Calculated properties

## Ni4Ti2Hf2Si3Ge (space group Cm, No. 8)
mBEEF results
remark: doubtful: it includes the strain energy of another functional's geometry
formation enthalpy: -0.79 eV atom⁻¹

## Ta5V4Mo (space group Cm)
DFT-PBEsol results
formation enthalpy: -0.01 eV atom⁻¹